Simulation summary

According to HSE06, MgLa2Ni3Sb4 in P-4m2 has a density of states within about 0.4 eV of the Fermi level of 0.269 states/eV per atom.